Computed values

- adsorbate-free Ru (0001) facet, surface Ru atom (bonded to 9 Ru, and to C and Ni of the adsorbate; 0.1 Å above the adsorbate-free surface's top heavy atom; one of 2 alike) beside the adsorbed product of the step Ni(CO)4 → Ni(CO)3* + CO*, adsorbed at an areal density of 0.99/nm²: PBEsol ΔSCF on r2SCAN+rVV10 geometries (remark: its lab check passed, but had no case like this; the product may have lower forms) binding energy of the Ru 3d5/2 photoemission line (zero at the Fermi level, calibrated using one measured line) 279.90 eV, Ru 3d5/2 BE shift from the substrate signal -0.10 eV
- clean RuAl(110) slab, surface Ru atom (bonded to 6 Al and 4 Ru, and to O of the adsorbate; level with the adsorbate-free surface's top heavy atom; one of 4 alike) beside reacted H2O2 (split into 2 × OH (on Al and Ru)), adsorbed at an areal density of 1.00/nm²: PBEsol ΔSCF on r2SCAN+rVV10 geometries (remark: its lab check passed, but had no case like this; its calibration, in a metal, may not carry over; other products may be lower) binding energy of the Ru 3d5/2 photoemission line (zero at the Fermi level, calibrated using one measured line) 278.67 eV